Calculations on sodium on the hafnium site (Na_Hf) in HZO (Cmmm) with r²SCAN with HSE06 band edges + a polaron self-interaction correction (remark: the host's gap may be too narrow; the carriers probably lie mostly on the host's atoms) yield a (3-/2-) triple acceptor level above the valence band of 1.08 eV and a (3-/2-) triple acceptor level below the conduction band of 4.21 eV.